1. methylated amorphous SiO2 with 2.8 Si-CH3/nm² and 1.4 OH/nm² (model of SiOCH), reaction C4H10O3P* + H2O → BuPO3H2 + OH* at a full inhibitor layer of butylphosphonic acid (bound by BuPO3H2 + OH* → PC4H10O3* + H2O; 0.7 per nm²), simulation cell cross-section 1.45 nm²: r2SCAN+rVV10 (remark: one patch of a glass that a learned potential made; the saddle covers only an earlier part of the step; the slab may have a lower form) d_TS(H–O) of the bond formed in the reaction 1.63 Å, d_TS(O–Si) of the bond formed in the reaction 2.16 Å, d_TS(O–H) of the bond cleaved in the reaction 1.00 Å, d_TS(O–Si) of the bond cleaved in the reaction 1.68 Å, TS imaginary frequency (lower bound) 89 cm⁻¹, zero-point energy correction to the transition-state energy relative to the separated reactants 0.09 eV
2. amorphous Al2O3 with 7.2 OH/nm², reaction C2F3O2* + H2 → CF3COOH + H* at a full inhibitor layer of CF3COOH (bound by CF3COOH + OH* → C2O2F3* + H2O; 3.6 per nm²), simulation cell cross-section 1.11 nm²: r2SCAN+rVV10 (remark: one patch of a glass that a learned potential made; the slab has a lower form) d_TS(H–O) of the bond formed in the reaction 1.15 Å, d_TS(H–Al) of the bond formed in the reaction 1.76 Å, H-H distance at the transition state, for a bond that the reaction breaks 1.05 Å, d_TS(O–Al) of the bond cleaved in the reaction 2.30 Å, TS imaginary frequency (lower bound) 279 cm⁻¹, zero-point energy correction to the transition-state energy relative to the separated reactants 0.13 eV
3. hydroxylated (-111) surface of monoclinic HfO2, bearing 2.3 terminal and 2.3 bridging OH groups per square nanometre, reaction O-H* + Hf(OtBu)4 → O-Hf(OtBu)3* + tBuOH (first ligand exchange), periodic surface cell, 1.31 nm²: r2SCAN+rVV10 (remark: crowded by its periodic images) d(H–O) at the TS (bond formed) 1.23 Å, d(Hf–O) at the TS (bond formed) 2.29 Å, d(O–H) at the TS (bond cleaved) 1.22 Å, d(Hf–O) at the TS (bond cleaved) 2.12 Å, lower limit of the transition-state imaginary frequency 911 cm⁻¹
4. TiN(111), with a full layer of O in the places of the next N, and H on one O in three, carrying the product of O-H* + MoO2Cl2 → O-MoO2Cl* + HCl, reaction MoO2Cl* + H2 → MoHOCl(OH)*, simulation cell cross-section 0.93 nm²: r2SCAN+rVV10 (remark: the reference surface relaxed to a lower form; the surface rearranged as it relaxed) d_TS(H–O) of the bond formed in the reaction 1.30 Å, d_TS(Mo–H) of the bond formed in the reaction 1.89 Å, H-H distance at the transition state, for a bond that the reaction breaks 0.98 Å, TS imaginary frequency (lower bound) 1286 cm⁻¹, zero-point energy correction to the transition-state energy relative to the separated reactants 0.09 eV